amorphous In-Ga-Zn oxide (In:Ga:Zn = 1:3:2), O atom (of a hydroxyl; neighbours Ga at 1.91 Å (which has 4 O), Zn at 2.02 Å (4 O), In at 2.53 Å (5 O); H at 0.975 Å; 0.98 Å from the defect) at interstitial H (charge +1; as a hydroxyl; nearest metals Ga at 2.4 Å, Zn at 2.5 Å, Ga at 2.9 Å, In at 3.0 Å and In at 3.0 Å), 1 eV broadening, energy scale calibrated to ZnO's measured peak by r2SCAN with a full core hole (remark: not checked against measurements; a learned potential made the glass) → peak cross-section of the O K-edge absorption (the only peak) 1.62 Mb